## RuPtCuAl (F-43m)
r²SCAN results
remark: doubtful
volume per atom: 13.9 Å³/atom